- monoclinic ZrO2, (H_{i}–N_{O}) defect complex, charge +1, spin 1/2, on the O site with 3 Zr at a mean 2.09 Å, about C1 symmetry, nucleus: O with 3 Zr at 2.06 to 2.16 Å, 2.64 Å from the atom with the most spin: DD-PBE0 on HSE06 geometries (remark: this charge is never the stable one) isotropic ¹⁷O hyperfine constant A_iso -20.2 MHz, ¹⁷O axial hyperfine parameter b with A∥ = a + 2b -14.4 MHz, ¹⁷O quadrupole coupling constant -1.10 MHz, site spin magnetisation (Voronoi-cell integration) 0.086 electrons
- α-quartz SiO2 (P3221), Mg on Si's site next to N on O's site, charge 0, spin 1/2, about C1 symmetry, nucleus: O with 1 Si at 1.56 Å and 1 Mg at 1.85 Å, 2.85 Å from the atom with the most spin: DFT-HSE06 isotropic ¹⁷O hyperfine constant A_iso -3.21 MHz, ¹⁷O axial hyperfine parameter b with A∥ = a + 2b -2.93 MHz, ¹⁷O quadrupole coupling constant -2.42 MHz, asymmetry of the EFG tensor 0.48, site spin magnetisation (Voronoi-cell integration) 0.015 electrons, integrated s spin density inside the atomic PAW sphere 0.001 electrons
- monoclinic HfO2, Cu_{Hf} center, charge +1, spin 1, about C1 symmetry, nucleus: O with 1 Cu at 1.80 Å and 2 Hf at 2.08 to 2.20 Å, 2.62 Å from the atom with the most spin: PBEsol on HSE06 geometries (remark: a lower, rearranged state exists; the ground state is unsure) isotropic ¹⁷O hyperfine constant A_iso -1.06 MHz, ¹⁷O axial hyperfine parameter b with A∥ = a + 2b -6.16 MHz, ¹⁷O quadrupole coupling constant -6.71 MHz, site spin magnetisation (Voronoi-cell integration) 0.080 electrons
- anatase TiO2 (I41/amd, #141), Va_{Ti} center, charge 0, spin 1, about C1 symmetry, nucleus: O with 3 Ti at 1.87 to 2.15 Å, 3.53 Å from the atom with the most spin: PBEsol on HSE06 geometries (remark: the state is in doubt) isotropic ¹⁷O hyperfine constant A_iso -1.25 MHz, ¹⁷O axial hyperfine parameter b with A∥ = a + 2b -1.48 MHz, ¹⁷O quadrupole coupling constant -2.19 MHz, site spin magnetisation (Voronoi-cell integration) 0.017 electrons
- corundum (Al2O3), C_{O} center, charge -1, spin 1/2, about C2 symmetry, nucleus: O with 4 Al at 1.80 to 2.09 Å, 2.64 Å from the atom with the most spin, mean of 2 alike: DFT-HSE06 isotropic ¹⁷O hyperfine constant A_iso -1.57 MHz, ¹⁷O axial hyperfine parameter b with A∥ = a + 2b -1.25 MHz, site spin magnetisation (Voronoi-cell integration) 0.005 electrons, PAW-sphere p spin population of the atom 0.003 electrons
- rutile SnO2 (P42/mnm), vacancy of Sn, charge -2, spin 1, about Ci symmetry, nucleus: O with 2 Sn at 2.07 to 2.10 Å, with the most spin, mean of 2 alike: DD-PBE0 on HSE06 geometries (remark: this charge is never the stable one) isotropic ¹⁷O hyperfine constant A_iso -25.2 MHz, ¹⁷O axial hyperfine parameter b with A∥ = a + 2b -67.0 MHz, ¹⁷O quadrupole coupling constant -14.3 MHz, site spin magnetisation (Voronoi-cell integration) 0.915 electrons
- ZnO, Au_{Zn} center, charge +2, spin 1/2, about Cs symmetry, nucleus: O with 4 Zn at 1.94 to 1.98 Å, 3.09 Å from the atom with the most spin, mean of 2 alike: DD-PBE0 on HSE06 geometries isotropic ¹⁷O hyperfine constant A_iso -4.10 MHz, ¹⁷O axial hyperfine parameter b with A∥ = a + 2b -5.24 MHz, ¹⁷O quadrupole coupling constant -0.61 MHz, site spin magnetisation (Voronoi-cell integration) 0.029 electrons
- monoclinic Ga2O3, (Va_{O}–N_{O}) defect complex, charge +2, spin 1/2, on the O site with 4 Ga at a mean 2.01 Å and the O site with 3 Ga at a mean 1.87 Å, about C1 symmetry, nucleus: O with 3 Ga at 1.82 to 1.99 Å, 2.57 Å from the atom with the most spin: DD-PBE0 on HSE06 geometries isotropic ¹⁷O hyperfine constant A_iso -37.8 MHz, ¹⁷O axial hyperfine parameter b with A∥ = a + 2b -9.95 MHz, ¹⁷O quadrupole coupling constant 4.33 MHz, site spin magnetisation (Voronoi-cell integration) 0.058 electrons